First-principles data

[r²SCAN+rVV10] hexagonal tungsten mononitride (space group P6_3mc) (remark: doubtful: it includes the strain energy of another functional's geometry): relative energy E_rel vs. the NiAs-type polymorph = 129.9 meV atom⁻¹
[GGA-PBE] wurtzite GaAs (space group P63mc): relative energy E_rel vs. the NiAs-type polymorph = -342.1 meV atom⁻¹